- junction between BaTiO3 and NaTaxNb1−xO3 (x = 0.75) on a (001) GdScO3 substrate: a dielectric-dependent hybrid + spin-orbit coupling (remark: this method failed a lab check: barrier for electrons) electron barrier from the first layer into the second 0.159 eV
- junction between CdS and ZnSe1−xTex (x = 0.375) on a (001) InP substrate: HSE06 + spin-orbit coupling electron barrier from the first layer into the second 0.802 eV, hole barrier from the first layer into the second -1.056 eV, calculated first layer's gap 2.092 eV, calculated second layer's gap 1.838 eV
- junction between LaScO3 and PbZrxSn1−xO3 (x = 0.25) on a (001) LaScO3 substrate: a dielectric-dependent hybrid + spin-orbit coupling (remark: this method failed a lab check: barrier for electrons) electron barrier from the first layer into the second -2.286 eV
- In0.4375Al0.5625As/In0.6875Al0.3125P on InP(110): HSE06 + spin-orbit coupling electron barrier from the first layer into the second -0.011 eV, hole barrier from the first layer into the second 0.225 eV, calculated first layer's gap 1.497 eV, calculated second layer's gap 1.712 eV
- Al0.9375Ga0.0625P/GaP on GaP(001): HSE06 + spin-orbit coupling electron barrier from the first layer into the second 0.572 eV, hole barrier from the first layer into the second -0.557 eV, calculated first layer's gap 2.203 eV, calculated second layer's gap 2.218 eV
- AlSb/In0.9375Al0.0625As0.625Sb0.375 on AlSb(001): HSE06 + spin-orbit coupling electron barrier from the first layer into the second -1.224 eV, hole barrier from the first layer into the second -0.176 eV, calculated first layer's gap 1.543 eV, calculated second layer's gap 0.143 eV
- junction between AlxGa1−xN (x = 0.25) and AlxGa1−xN (x = 0.375) on a (0001) AlN substrate: HSE06 + spin-orbit coupling electron barrier from the first layer into the second 0.159 eV, calculated first layer's gap 3.856 eV, calculated second layer's gap 4.133 eV
- junction between CaZrO3 and SrTiO3 on a (001) CaZrO3 substrate: a dielectric-dependent hybrid + spin-orbit coupling (remark: this method failed a lab check: barrier for electrons) electron barrier from the first layer into the second -2.022 eV